formula	symmetry	case	theory	result
BeCaSrP2	No. 36	-	PBEsol	formation energy -0.97 eV atom⁻¹
AgCs5Cl4	No. 139	uniaxial [001] strain of +1.6%	PET-MAD-S 1.6 (machine-learned potential)	E_strain 0.978 meV per atom; uniaxial stress σ (positive in tension) 0.421 GPa